First-principles data

We ran hybrid DFT (HSE06) on the monoclinic CdZn4S2Te3 (010) surface (No. 8) (4.2 Å thick film) and found that its γ_surf is 0.21 J/m^2.
We ran r2SCAN+rVV10 on the (101) surface of CaLaCo4Ge4 (P4/mmm) (7.4 Å film) (remark: doubtful: it includes the strain energy of another functional's geometry) and found that its γ_surf is 1.72 J/m^2.
When the orthorhombic ordered Ba0.5Sr0.5Au2 (100) surface (No. 71) (7.1 Å thick film) is calculated with DFT (r2SCAN), the γ_surf is 0.77 J/m^2.
We ran HSE12s on the (001) surface of BaCaSb (P4/nmm) (17.6 Å film) (remark: doubtful: it includes the strain energy of another functional's geometry) and found that its γ_surf is 0.25 J/m^2.
When the orthorhombic RaSrCdSb2 (010) surface (No. 36) (9.4 Å thick film) is calculated with hybrid DFT (HSE06), the γ_surf is 0.50 J/m^2.
We ran WC on the monoclinic LaSb2 (010) surface (No. 14) (14.5 Å thick film) (remark: doubtful: it includes the strain energy of another functional's geometry) and found that its γ_surf is 0.79 J/m^2.
We ran PET-MAD-S 1.6 (machine-learned potential) on the tetragonal La5YAg4 (110) surface (No. 123) (7.9 Å thick film) and found that its γ_surf is 0.82 J/m^2.
We ran r2SCAN+SOC on the monoclinic Pd3AgZn (001) surface (No. 12) (14.1 Å thick film) (remark: doubtful: it includes the strain energy of another functional's geometry) and found that its γ_surf is 1.45 J/m^2.
We ran hybrid DFT (HSE06) on the orthorhombic MgLa3Pt2AuIn2 (010) surface (No. 38) (13.2 Å thick film) (remark: doubtful: it includes the strain energy of another functional's geometry) and found that its γ_surf is 1.04 J/m^2.
We ran HSEsol on the tetragonal Rb2MgCl2Br2 (001) surface (No. 139) (8.4 Å thick film) (remark: doubtful: it includes the strain energy of another functional's geometry) and found that its γ_surf is 0.08 J/m^2.
When the monoclinic ZrVS4 (010) surface (No. 7) (12.0 Å thick film) is calculated with DFT-PBEsol, the γ_surf is 0.93 J/m^2.
When the tetragonal ZrPd2Ag (110) surface (No. 123) (4.8 Å thick film) is calculated with DFT (r2SCAN), the γ_surf is 1.32 J/m^2.